Compound & Symmetry & Case & Theory & Remark & Result \\
\hline
orthorhombic Ti$_{3}$Co$_{4}$Sb$_{3}$ & No. 44 & - & DFT (r2SCAN) & - & cell volume per atom 15.6 Å^3/atom \\
tetragonal CoPd$_{7}$ & No. 139 & (114) facet & RPBE & - & H adsorption energy (RPBE) -0.40 eV \\
monoclinic Lu$_{12}$Zr$_{10}$GeSiO$_{42}$ & No. 8 & (111) facet & DFT (r2SCAN) & - & γ$_{surf}$ 1.31 J m⁻² \\
tetragonal LaRuSi & No. 129 & - & DFT (r2SCAN) & - & density ρ 6.88 g cm⁻³; decomposition energy ΔE$_{d}$ (compound minus competing phases) -32 meV per atom; E$_{coh}$ 5.81 eV per atom; DOS(E$_{F}$) 0.73 per eV per atom \\
monoclinic Ti$_{3}$O$_{4}$ & No. 12 & (100) facet, on: cation & r2SCAN+U & - & adsorption energy of CO at a cation site -1.45 eV \\
monoclinic LiCo$_{3}$O$_{6}$ & No. 12 & (001) facet & DFT (r2SCAN) & may be polar & γ$_{surf}$ 0.49 J m⁻² \\
tetragonal BaSrPd$_{4}$Si$_{4}$ & No. 123 & - & DFT (r2SCAN) & - & formation enthalpy -0.72 eV per atom \\
trigonal Ni$_{9}$CdInSnN$_{3}$ & No. 156 & - & DFT (r2SCAN) & - & net magnetization 0.00 μ_B/atom \\